crystal	symmetry	system	theory	strain energy [meV/atom]	uniaxial tensile stress (negative in compression) [GPa]
Sr4In2PN	Amm2	-2% [100] uniaxial strain	PET-OMAD-S (machine-learned potential)	2.061	-1.129